Simulation summary

compound	symmetry	case	theory	density of states within about 0.4 eV of the Fermi level [states/eV per atom]
Ni5PdC2	C2	-	r2SCAN+rVV10	0.551
Ti5Al2C3 MAX phase	-	tin replacing aluminum (Sn_Al), 1 of 8 replaced	hybrid DFT (HSE06)	0.242
La5Ag2Zn	I4/mcm	neutral lanthanum antisite on the silver site (La_Ag), 32-atom supercell	AM05	1.197
Ta3WCu4Al4	Cm	hafnium replacing tantalum (Hf_Ta) (next to 7 Al, 5 Cu, 1 Ta and 3 W), 1 of 9 replaced	r2SCAN+SOC	0.429